Crystal & Space group & Case & Functional & Remark & Result \\
\hline
Ni1 Pd1 Sn2 & P4mm, tetragonal & +1.5% biaxial strain in the (001) plane & LDA & - & DOS within ~0.2 eV of E$_{F}$ 0.420 states/eV per atom; mean magnitude of the group velocity on the Fermi surface 5.615 10⁵ m/s \\
C2 Cu1 N2 Se2 & C2/m, monoclinic & at 1 GPa & r²SCAN+D3(BJ) & doubtful & DOS within ~0.2 eV of E$_{F}$ 0.258 states/eV per atom; largest local magnetic moment (spin contribution) 0.196 μ_B \\
C2 N1 Ti3 & Immm, orthorhombic & - & vdW-DF3-opt2 & - & DOS within ~0.2 eV of E$_{F}$ 0.267 states/eV per atom \\
Ge2 Pd5 Sr1 & Immm, orthorhombic & +1.2% biaxial strain in the (001) plane & PBEsol & - & DOS within ~0.2 eV of E$_{F}$ 0.416 states/eV per atom; energy relative to the unstrained structure 2.771 meV atom⁻¹; avg. in-plane stress (+ = tension) 2.155 GPa \\
Sr2Pt3LiSn4 & P-4m2 & - & PBEsol & doubtful & DOS within ~0.2 eV of E$_{F}$ 0.459 states/eV per atom \\
In1 Pd3 & Pm-3m, cubic & +1.2% biaxial strain in the (110) plane & rSCAN & - & DOS within ~0.2 eV of E$_{F}$ 0.756 states/eV per atom; mean magnitude of the group velocity on the Fermi surface 3.685 10⁵ m/s; energy relative to the unstrained structure 3.153 meV atom⁻¹; avg. in-plane stress (+ = tension) 2.684 GPa \\
Cr1 Pd4 Ti1 & C2/m, monoclinic & - & r²SCAN+SOC & not the ground state & DOS within ~0.2 eV of E$_{F}$ 0.647 states/eV per atom; largest local magnetic moment (spin contribution) 3.325 μ_B; maximum absolute m$_{orb}$ over all atomic sites 0.006 μ_B \\
In3 Pd2 Pt1 Zr3 & P-62m, hexagonal & - & TASK & - & DOS within ~0.2 eV of E$_{F}$ 0.301 states/eV per atom \\